Calculated properties

compound & space group & experiment & functional & result \\
\hline
CuAsO$_{4}$(010) slab & C2/c, #15 & - & r2SCAN+rVV10 & IP 7.85 eV \\
Au(100) slab & - & Au (Fm-3m): mean surface energy = 1.4 J/m² (solid-vapor) & DFT (PBE) & surface energy per unit area 0.88 J/m^2 \\